First-principles data

Formula, Case, Functional, Remark, Result
the reaction SiFI* → SiI* + F* on Si-terminated PtSi(011) (axes b < a < c), -, optB88-vdW//rev-vdW-DF2, the same calculation in rev-vdW-DF2 missed its lab check, activation barrier from the adsorbed reactant 0.63 eV
Mo(C6H6)2(a) → Mo(C6H6)(a) + C6H6(a) at the Si-terminated Mo3Si(110) surface, -, optB88-vdW//rev-vdW-DF2, "the same calculation in rev-vdW-DF2 missed its lab check; the path may rise further; only an estimate, as no saddle converged", activation barrier from the adsorbed reactant 2.22 eV; energy of the transition state relative to the gas-phase reactant 1.12 eV
surface reaction cyclo[CH(SiI2)CHCHCHCH]* → (C5H5)* + SiI2* over the Si-terminated (111) plane of NiSi2, -, r²SCAN+rVV10//rev-vdW-DF2, the same calculation in rev-vdW-DF2 missed its lab check; a reactant or product has no intact minimum, activation barrier from the adsorbed reactant 1.60 eV
"transfer of one H atom from adsorbed cyclo[CH2CH2CH2CH2CH2] to the surface, giving cyclo[CH2CH2CH2CH2CH]*, on the aluminum-terminated (110) facet of Al3Ti", -, optB88-vdW//rev-vdW-DF2, the same calculation in rev-vdW-DF2 missed its lab check, activation barrier from the adsorbed reactant 1.56 eV; energy of the transition state relative to the gas-phase reactant 1.09 eV
reaction Ni(iPr-amd)2* → Ni(CH3CH(CH2)NC(CH3)NCH(CH3)CH3)(iPr-amd)* + H* on Al/Ni-terminated NiAl(110) precovered with 21.9 Ni per nm², "1.64 nm² cell, iPr-amd: N,N'-diisopropylacetamidinate", r²SCAN+rVV10//rev-vdW-DF2, "the same calculation in rev-vdW-DF2 missed its lab check on clean surfaces' barriers; may include the slab's own magnetism; the barrier may be far too high, as the path may not begin at the reactant's lowest pose", activation barrier from the adsorbed reactant 0.80 eV
Si(CH3)2(OH)* → Si(CH3)2* + OH* on Mo(110), -, RPBE//rev-vdW-DF2, -, activation barrier from the adsorbed reactant 0.58 eV
reaction Al(N(CH3)2)(Me-amd)* → Al(Me-amd)* + N(CH3)2* on Al-terminated θ-CuAl2(001), "Me-amd: N,N'-dimethylacetamidinate", RPBE//rev-vdW-DF2, -, activation barrier from the adsorbed reactant 0.61 eV
CCHCHCO* → CHCHC* + CO* on Ru(10-11), -, r²SCAN+rVV10//rev-vdW-DF2, the same calculation in rev-vdW-DF2 missed its lab check, activation barrier from the adsorbed reactant 0.84 eV
"H-transfer step from adsorbed CH3CCH to the Rh(111) surface, CH3CCH* → CH3CC* + H*", -, RPBE//rev-vdW-DF2, -, activation barrier from the adsorbed reactant 1.06 eV; energy of the transition state relative to the gas-phase reactant -0.80 eV
the reaction WO2Cl2* → WO2Cl* + Cl* on Si-terminated tetragonal WSi2(112), -, optB88-vdW//rev-vdW-DF2, the same calculation in rev-vdW-DF2 missed its lab check; it probably has a faster way to split, activation barrier from the adsorbed reactant 0.74 eV; energy of the transition state relative to the gas-phase reactant -2.23 eV
bond scission in adsorbed SiClF2 yielding SiF2* + Cl* on the Si/Ti-terminated (131) plane of the C54 polymorph of TiSi2 (Miller indices for a < b < c), -, RPBE//rev-vdW-DF2, -, activation barrier from the adsorbed reactant 0.00 eV
the reaction Mo(cyclo[CCHCHCHCHCH])(C6H6)* → Mo(C6H6)* + cyclo[CCHCHCHCHCH]* on Si-terminated hexagonal MoSi2(10-11), -, optB88-vdW//rev-vdW-DF2, the same calculation in rev-vdW-DF2 missed its lab check, activation barrier from the adsorbed reactant 0.03 eV
*CHCHC → *CCHC + *H on Al3Ta(110) (Al-terminated), -, RPBE//rev-vdW-DF2, a much lower path may exist, activation barrier from the adsorbed reactant 1.53 eV
MoO2NCl(ad) → MoO2Cl(ad) + N(ad) on β-Mo2N(001) (Mo/N-terminated), -, RPBE//rev-vdW-DF2, -, activation barrier from the adsorbed reactant 0.77 eV
the reaction OSiO* → SiO* + O* on Al/Co-terminated CoAl(110), -, RPBE//rev-vdW-DF2, -, activation barrier from the adsorbed reactant 0.78 eV
"N-transfer step from adsorbed N2O to the Cu(111) surface, N2O* → NO* + N*", -, r²SCAN+rVV10//rev-vdW-DF2, the same calculation in rev-vdW-DF2 missed its lab check, activation barrier from the adsorbed reactant 1.24 eV; energy of the transition state relative to the gas-phase reactant 1.02 eV
reaction CN* → C* + N* on Ni-terminated δ-Ni2Si(100) (axes b < a < c), -, optB88-vdW//rev-vdW-DF2, the same calculation in rev-vdW-DF2 missed its lab check; the surface itself rearranges; a much lower path may exist, activation barrier from the adsorbed reactant 2.81 eV
*CH2C(CH2)C(CH2)CH2 → *CH2C(CH)C(CH2)CH2 + *H on RuAl(100) (Al-terminated), -, optB88-vdW//rev-vdW-DF2, the same calculation in rev-vdW-DF2 missed its lab check, activation barrier from the adsorbed reactant 1.89 eV
reaction SiCl2N(CH3)2* → SiClN(CH3)2* + Cl* on Ru/Si-terminated CsCl-type RuSi(110), -, RPBE//rev-vdW-DF2, -, activation barrier from the adsorbed reactant 0.59 eV
the reaction CH2CHC* → CHCHC* + H* on Co/Si-terminated CoSi(100), -, rev-vdW-DF2, this method missed its lab check; the saddle is mainly another motion than the bond's breaking, activation barrier from the adsorbed reactant 0.89 eV
the reaction HN(CH3)2* → N(CH3)2* + H* on Si-terminated ZrSi2(021) (axes c < a < b), -, rev-vdW-DF2, this method missed its lab check, activation barrier from the adsorbed reactant 0.77 eV; energy of the transition state relative to the gas-phase reactant -0.29 eV
SiH4* → SiH3* + H* on the Ni/Si-terminated NiSi(010) surface (lattice parameters b < a < c), -, optB88-vdW//rev-vdW-DF2, the same calculation in rev-vdW-DF2 missed its lab check, activation barrier from the adsorbed reactant 0.14 eV; energy of the transition state relative to the gas-phase reactant -0.55 eV
Hf(NH)Cl4(ads) → Hf(NH)Cl3(ads) + Cl(ads) on HfN(100) with mixed Hf/N termination, -, r²SCAN+rVV10//rev-vdW-DF2, "the same calculation in rev-vdW-DF2 missed its lab check; the program warned about an electronic state; the barrier may be too low, as DFT didn't follow the whole path", activation barrier from the adsorbed reactant 0.59 eV
"Cl-transfer step from adsorbed SiHCl to the Ir(111) surface, SiHCl* → SiH* + Cl*", -, optB88-vdW//rev-vdW-DF2, the same calculation in rev-vdW-DF2 missed its lab check, activation barrier from the adsorbed reactant 0.16 eV
reaction Rh(CH3C(O)CC(CH3)O)* → Rh* + CH3C(O)CC(CH3)O* on Al/Rh-terminated RhAl(110), -, r²SCAN+rVV10//rev-vdW-DF2, the same calculation in rev-vdW-DF2 missed its lab check, activation barrier from the adsorbed reactant 0.21 eV
CH3CH(CH3)NCHCNCH(CH3)CH3(a) → CH3CH(CH3)NCHC(a) + CH3CH(CH3)N(a) at the Si-terminated CoSi2(111) surface, -, rev-vdW-DF2, this method missed its lab check, activation barrier from the adsorbed reactant 1.16 eV
"SiFN(CH3)2* → N(CH3)2* + SiF* on Si-terminated RhSi(011) (MnP-type, b < a < c)", -, optB88-vdW//rev-vdW-DF2, the same calculation in rev-vdW-DF2 missed its lab check, activation barrier from the adsorbed reactant 0.67 eV
CCHCCHC* → CCHC* + CHC* on Co(0001), -, optB88-vdW//rev-vdW-DF2, "the same calculation in rev-vdW-DF2 missed its lab check; the barrier may be too low, as DFT didn't follow the whole path", activation barrier from the adsorbed reactant 1.25 eV
the reaction TiNI3* → TiNI2* + I* on N/Ti-terminated TiN(100), -, RPBE//rev-vdW-DF2, -, activation barrier from the adsorbed reactant 0.24 eV